HSE06 ΔSCF on r²SCAN+rVV10 geometries predicts that a C atom (in C16H41HfN4; bonded to 3 H and C; 3.0 Å above the adsorbate-free surface's top heavy atom; one of 7 alike) of reacted Hf(NEt2)4 (turned into C16H41HfN4 (with H from the slab, on O)) on (101) face of alpha-cristobalite SiO2 carrying 4.9 hydroxyls per square nanometre as single silanols (coverage 0.61 per nm²) (remark: not checked against measurements; other products may be lower) has a core-level C 1s binding-energy shift (relative to C bonded to 3 H and C in gaseous Hf(NEt2)4) of -0.20 eV.